With DFT (r2SCAN), we obtain for an ordered alloy with Sn on 1 of 8 In sites in InP (indium phosphide) (#216) (neutral In7SnP8 cell of symmetry F-43m, in shear on (111) along [11-2], other stresses relaxed) a change in volume when sheared to 42% strain of -8.3 %, a change in volume when sheared to 45.5% strain of -9.5 %, a change in volume when sheared to 47.2% strain of -10.2 % and a change in volume when sheared to 49% strain of -11.0 %.

With DFT (r2SCAN), we obtain for BAs (boron arsenide) (#216) (under a constant hydrostatic pressure of 4 GPa, in tension along [100], other stresses relaxed, stress and strain counted from the hydrostatic state) a volume strain ε_V in tension at ε = 30% of 25.3 %, a volume strain ε_V in tension at ε = 32.5% of 26.9 %, a volume strain ε_V in tension at ε = 35% of 28.6 % and a volume strain ε_V in tension at ε = 37.5% of 29.1 %.

With DFT (r2SCAN), we obtain for AlSb (F-43m) (in shear on (111) along [1-10], other stresses relaxed) a change in volume when sheared to 1.4% strain of 0.0 %, a change in volume when sheared to 3.5% strain of 0.0 %, a change in volume when sheared to 7% strain of -0.1 %, a change in volume when sheared to 10.5% strain of -0.3 %, a change in volume when sheared to 14% strain of -0.5 % and a change in volume when sheared to 17.5% strain of -0.9 %.

Calculations on RuSi (ruthenium monosilicide) (#221) (in shear on (001) along [100], other stresses relaxed) with DFT (r2SCAN) (remark: past the first instability in r2SCAN) yield a change in volume when sheared to 14% strain of 1.7 %, a change in volume when sheared to 17.5% strain of 2.6 %, a change in volume when sheared to 21% strain of 3.7 %, a change in volume when sheared to 24.5% strain of 5.0 %, a change in volume when sheared to 28% strain of 6.4 % and a change in volume when sheared to 31.5% strain of 8.0 %.

With DFT (r2SCAN), we obtain for an ordered alloy with Ir on 1 of 16 Mo sites in Mo (molybdenum) (#229) (neutral Mo15Ir cell of symmetry Pm-3m, in tension along [100], other stresses relaxed) a volume strain ε_V in tension at ε = 1% of 0.4 %, a volume strain ε_V in tension at ε = 2.5% of 1.1 %, a volume strain ε_V in tension at ε = 5% of 2.2 %, a volume strain ε_V in tension at ε = 7.5% of 3.2 %, a volume strain ε_V in tension at ε = 10% of 3.9 % and a volume strain ε_V in tension at ε = 11.2% of 4.2 %.

With DFT (r2SCAN), we obtain for InAs (indium arsenide) (#216) (in compression along [100], other stresses relaxed) a volumetric strain (expansion positive) under 24% compressive strain of -7.9 %, a volumetric strain (expansion positive) under 26% compressive strain of -8.8 %, a volumetric strain (expansion positive) under 28% compressive strain of -9.9 % and a volumetric strain (expansion positive) under 30% compressive strain of -10.9 %.

With r2SCAN+rVV10, we obtain for P (phosphorus) (#64) (black-phosphorus-type structure, axes a < c < b, in tension along [100], other stresses relaxed) (remark: past the first instability in r2SCAN+rVV10) a volume strain ε_V in tension at ε = 22.5% of -2.1 %, a volume strain ε_V in tension at ε = 25% of -2.5 %, a volume strain ε_V in tension at ε = 27.5% of -2.7 % and a volume strain ε_V in tension at ε = 30% of -3.2 %.

Calculations on Ru2Al3 (I4/mmm) (Os2Al3-type structure, in tension along [110], other stresses relaxed) with DFT (r2SCAN) yield a volume strain ε_V in tension at ε = 1% of 0.5 %, a volume strain ε_V in tension at ε = 2.5% of 1.4 %, a volume strain ε_V in tension at ε = 5% of 2.9 % and a volume strain ε_V in tension at ε = 7.5% of 4.5 %.

Calculations on MoSi2 (P6222) (C40 structure, in shear on (0001) along [01-10], other stresses relaxed) with DFT (r2SCAN) (remark: treated as a metal, though r2SCAN gives it a small gap) yield a change in volume when sheared to 1.4% strain of 0.0 %, a change in volume when sheared to 3.5% strain of 0.1 %, a change in volume when sheared to 7% strain of 0.2 %, a change in volume when sheared to 10.5% strain of 0.4 %, a change in volume when sheared to 14% strain of 0.8 % and a change in volume when sheared to 17.5% strain of 1.2 %.

With DFT (r2SCAN), we obtain for CeO2 (ceria) (#225) (fluorite-type structure, in shear on (001) along [100], other stresses relaxed) (remark: past the first instability in r2SCAN) a change in volume when sheared to 49% strain of 16.8 %.

With DFT (r2SCAN), we obtain for SiO2 (silica) (#92) (α-cristobalite structure, in tension along [001], other stresses relaxed) a volume strain ε_V in tension at ε = 1% of 1.3 % and a volume strain ε_V in tension at ε = 2.5% of 3.2 %.

Calculations on TiAl (P4/mmm) (L10 structure, in biaxial tension in (001), equal strains in the plane, free along its normal) with DFT (r2SCAN) (remark: run without spin, though a magnetic state lies lower at the highest stress) yield a volume strain ε_V at 0.8% in-plane biaxial strain of 0.8 %, a volume strain ε_V at 2% in-plane biaxial strain of 2.0 %, a volume strain ε_V at 4% in-plane biaxial strain of 3.4 % and a volume strain ε_V at 6% in-plane biaxial strain of 4.6 %.

Calculations on SnS2 (P-3m1) (1T polytype, in shear on (0001) along [2-1-10], other stresses relaxed) with r2SCAN+rVV10 (remark: the indices depend on the axes' setting, which may be turned 180° about c from the usual one) yield a change in volume when sheared to 1.4% strain of 0.0 %, a change in volume when sheared to 3.5% strain of 0.2 %, a change in volume when sheared to 5.2% strain of 0.5 %, a change in volume when sheared to 6.1% strain of 0.7 %, a change in volume when sheared to 7% strain of 0.9 % and a change in volume when sheared to 7.8% strain of 1.1 %.

With DFT (r2SCAN), we obtain for HfB2 (hafnium diboride) (#191) (AlB2-type structure, in shear on (0001) along [2-1-10], other stresses relaxed) a change in volume when sheared to 1.4% strain of 0.0 %, a change in volume when sheared to 3.5% strain of 0.2 %, a change in volume when sheared to 7% strain of 0.6 %, a change in volume when sheared to 10.5% strain of 1.3 %, a change in volume when sheared to 14% strain of 2.3 % and a change in volume when sheared to 17.5% strain of 3.5 %.

With DFT (r2SCAN), we obtain for CuI (copper(I) iodide) (#216) (in shear on (111) along [11-2], other stresses relaxed) a change in volume when sheared to 1.4% strain of 0.0 %, a change in volume when sheared to 3.5% strain of 0.0 %, a change in volume when sheared to 7% strain of -0.1 %, a change in volume when sheared to 10.5% strain of -0.2 %, a change in volume when sheared to 14% strain of -0.4 % and a change in volume when sheared to 17.5% strain of -0.7 %.